Calculated properties

Compound, System, Method, Remark, "Ru 3d5/2 core-level binding energy (CLBE, Fermi-level reference, aligned to one measured peak) [eV]", Ru 3d5/2 chemical shift referenced to the substrate's own Ru 3d5/2 line [eV]
Ru(0001) with a quarter monolayer of atomic oxygen adsorbed at hcp hollows in a (2×2) arrangement, "surface Ru atom (bonded to H and 9 Ru, and to Si of the adsorbate; 1.1 Å below the adsorbate-free surface's top heavy atom) beside reacted SiH3(NEt2) (split into C4H11NSi (on O and Ru) and 2 × H (on Ru)), at a coverage of 0.99/nm²", RPBE ΔSCF on r²SCAN+rVV10 geometries, "its lab check passed, but had no case like this; other products may be lower", 279.68, -0.31